First-principles data

crystal	space group	functional	electrons per atom (filled shells, Zn 3d)	band centre from the Fermi level (filled shells, Zn 3d) [eV]
tetragonal Zn5Sc4La	P4/mmm, no. 123	DFT (r2SCAN)	9.9	-7.23